Compound  Symmetry  System  Functional  Remark  ΔE_sub [eV]
monoclinic S4Se4TaW3  Pm  Bi on the W site (site 3 of 3), 1/6 substitution  rVV10  -  4.6
tetragonal Co2NiSe4  I4_1/amd  P on the Se site, 1/16 substitution  PBEsol  -  0.2
trigonal Al6CoCu2Ir  P3m1  Au on the Ir site, 1/4 substitution  r²SCAN  -  1.4
tetragonal ScSn2Zr3  P-4m2  Si on the Sn site, 1/8 substitution  PBEsol  -  -0.4
rock-salt InP  -  Si on the In site, 1/16 substitution  HSE06  -  0.3
tetragonal BiPd5Se  P4/mmm  Ge on the Bi site, 1/4 substitution  HSE06  doubtful: it includes the strain energy of another functional's geometry  0.0
Mn3Ga  P21/m  Al substituting for Ga, 1 in 8  r²SCAN  -  -0.5
quadruple perovskite CaO12Pd3V4  -  Mo on the vanadium site, 1/8 substitution  PBEsol  doubtful  1.4
Ga4AlAsSb4  R3m  Pb substituting for Al, 1 in 4  r²SCAN  -  1.4
monoclinic ordered Ba2AuAs0.5P0.5  P2/m  Te on the P site, 1/4 substitution  AM05  doubtful: it includes the strain energy of another functional's geometry  -1.1
hexagonal CaCdHP  P6_3mc  Lu on the Ca site, 1/8 substitution  PET-MAD-S 1.6 (machine-learned potential)  -  0.2
hexagonal Fe2Si  P-62m  Cu on the Fe site (13-fold site), 1/18 substitution  r²SCAN  -  0.7
Pt4PdNi3Ge8  Cm  Co substituting for Ni (site 3 of 3), 1 in 6  SOGGA  doubtful: it includes the strain energy of another functional's geometry  -0.1
monoclinic HfO8P2Sr  C2/m  As on the P site, 1/6 substitution  PET-OMat-S (machine-learned potential)  -  4.1
LaVO3  Pnma  P substituting for O (5-fold site), 1 in 24  PBEsol  not the ground state  6.0
tetragonal Au3Hf2Pd  P4mm  Ti on the Hf site (next to 9 Au and 1 Pd), 1/8 substitution  r²SCAN  -  0.5